{"compound": "RbKSrCaSb2", "space_group": "Pmm2", "method": "optB88-vdW", "ΔE_mix vs. P4mm RbKCa2Sb2 and P4mm RbKSr2Sb2 [meV atom⁻¹]": 10.43}
{"compound": "Na2Sb2STe2Se", "space_group": "P1", "method": "GGA-PBEsol", "ΔH_f [eV per atom]": -0.51}
{"compound": "NaLi2SbBr6", "space_group": "R-3", "method": "GGA-PBEsol", "hole effective mass (harmonic mean over directions) [m0]": 2.381, "Voigt–Reuss–Hill shear modulus [GPa]": 8.01, "Hill-averaged Young's modulus [GPa]": 20.15, "C11 [GPa]": 34.42, "C12 [GPa]": 11.07}
{"compound": "monoclinic gallium sesquiselenide", "system": "+4.5% biaxial strain in (010), no Poisson relaxation", "method": "r²SCAN", "static dielectric constant": 10.9}
{"compound": "Sb2SO6", "space_group": "C2/c", "system": "-2.25% biaxial strain in the (010) plane, other dimensions held", "method": "GGA-PBEsol", "static dielectric constant": 25.0}
{"compound": "Hf2Mo", "space_group": "P-3m1", "method": "SevenNet-l3i5 (machine-learned potential)", "Voigt–Reuss–Hill shear modulus [GPa]": 9.75, "Hill-averaged Young's modulus [GPa]": 28.53, "C11 [GPa]": 158.0, "C12 [GPa]": 136.9, "C13 [GPa]": 113.0, "C33 [GPa]": 136.6}
{"compound": "Ga3Sc2La", "space_group": "P4/mmm", "system": "-1.6% (001) biaxial strain", "method": "r²SCAN", "remark": "without LO-TO splitting", "highest optical phonon frequency at Γ [cm^-1]": 231}
{"compound": "BaCa2Mg", "space_group": "Fm-3m", "method": "LDA+SOC", "ΔH_f [eV per atom]": -0.01}